First-principles data

r2SCAN run on amorphous 5:1:3 indium-gallium-zinc oxide, 8 Ga atoms, defect-free, melt-quenched sample 5 (remark: not checked against measurements; a learned potential made the glass) finished: mean Ga 1s core-level binding-energy shift in the initial-state approximation for the 7 sites bonded to 4 O, with respect to the mean of all Ga sites = 0.06 eV